harmonic transition-state theory on RPBE//rev-vdW-DF2 gives the surface step Ru(acac)3* → Ru(CH3C(O)CHC(CH2)O)(acac)2* + H* on a slab of Ru(0001) carrying 5.7 preadsorbed NH per nm² (1.59 nm² cell, acac: acetylacetonate) (remark: may be too fast, as any rise to the separated fragments isn't counted; the reactant is unbound in this method, so this means little) a log10(k1/s⁻¹), forward step, T = 200 °C of 11.0, a log10(k1/s⁻¹), forward step, T = 300 °C of 11.2 and a log10(k1/s⁻¹), forward step, T = 400 °C of 11.4.
harmonic transition-state theory on r²SCAN+rVV10//rev-vdW-DF2 gives the surface reaction Rh(CH2CHCHCH2)_ads → Rh(CH2CHCHCH)_ads + H_ads on single-crystal Rh(100) (remark: the same calculation in rev-vdW-DF2 missed its lab check on barriers) a log10(k1/s⁻¹), forward step, T = 200 °C of 9.9, a log10(k1/s⁻¹), forward step, T = 300 °C of 10.4, a log10(k1/s⁻¹), forward step, T = 400 °C of 10.8 and a log10 of the site-normalized backward rate constant in s⁻¹ at unit coverages, 300 °C of 7.5.
harmonic transition-state theory on RPBE//rev-vdW-DF2 predicts that the reaction CCCHCHO* + O* → CCCHCO* + OH* on the Ir(100) surface has a common logarithm of the rate constant of the forward reaction in s⁻¹ per site, at 200 °C and unit coverages of -0.7, a common logarithm of the rate constant of the forward reaction in s⁻¹ per site, at 300 °C and unit coverages of 1.7, a common logarithm of the rate constant of the forward reaction in s⁻¹ per site, at 400 °C and unit coverages of 3.4 and a log10 of the site-normalized backward rate constant in s⁻¹ at unit coverages, 300 °C of -3.1.
harmonic transition-state theory on optB88-vdW//rev-vdW-DF2 gives decomposition of adsorbed Mo(C6H6)2 to adsorbed Mo(C6H6) and adsorbed C6H6 on Mo(110) with 4.6 preadsorbed O atoms per nm² (periodic surface cell of 1.75 square nanometres) (remark: the same calculation in rev-vdW-DF2 missed its lab check on clean surfaces' barriers; the path may rise further; only an estimate, as no saddle converged; may be too fast, as any rise to the separated fragments isn't counted) a log10(k1/s⁻¹), forward step, T = 200 °C of 4.6, a log10(k1/s⁻¹), forward step, T = 300 °C of 5.9 and a log10(k1/s⁻¹), forward step, T = 400 °C of 6.8.